First-principles data

## Ra3Ge4P6 (#11)
r²SCAN results
ΔE_f: -0.6 eV atom⁻¹